Computed values

According to SCAN, a neutral germanium-on-tungsten antisite defect in W2Ge3 (space group I4/mmm) (cell size N_atoms = 25) has a density of states within about 0.4 eV of the Fermi level of 0.499 states/eV per atom. At the DFT (PBE) level, WIrO4 (space group P21/c) shows a density of states within about 0.4 eV of the Fermi level of 0.475 states/eV per atom. At the DFT (PBE) level, zinc at the nickel position in FeCoNi (space group I4mm) (dopant: Zn, 11.1%) shows a density of states within about 0.4 eV of the Fermi level of 1.029 states/eV per atom, a spin polarisation near the Fermi level of -55.74 %, a net spin moment of the cell of 42.05 μB and a largest spin moment on one atom of 2.575 μB. According to vdW-DF-cx, a neutral vacant nitrogen site (next to 3 Nb and 3 Ta) in Ta2NbN3 (space group P-6m2) (cell size N_atoms = 24) has a density of states within about 0.4 eV of the Fermi level of 0.253 states/eV per atom.